Crystal & Case & Method & Remark & ²H C_Q [MHz] & Asymmetry parameter of the nuclear quadrupole interaction \\
\hline
a-InGaZnO$_4$ (cooling rate 3 K/ps) & H atom (neighbours Ga at 1.63 Å (which has 3 O), Zn at 1.97 Å (3 O); nearest O at 2.72 and 2.87 Å) at an O vacancy holding one H (charge +1; as H on metal; the missing O was bonded to 1 Ga and 3 Zn; nearest metals Ga at 1.8 Å, Zn at 1.9 Å, Zn at 2.9 Å, Zn at 3.1 Å and Ga at 3.3 Å) & r2SCAN meta-GGA & such values missed their lab check, which had only other elements; a learned potential made the glass; includes a lasting rearrangement of the glass & 0.064 & 0.19 \\